Calculations on TiSn3S5Se3 (P1) with r²SCAN+D3(BJ) (remark: doubtful: the average over energy may be far from the value at the Fermi level itself, and can even change the other way) yield an electronic density of states near the Fermi level (within about 0.4 eV) of 0.213 states/eV per atom.

Calculations on In substituting for Al in Zr3AlC2 MAX phase (P63/mmc) (1 in 6) with DFT (PBEsol) yield an electronic density of states near the Fermi level (within about 0.4 eV) of 0.309 states/eV per atom.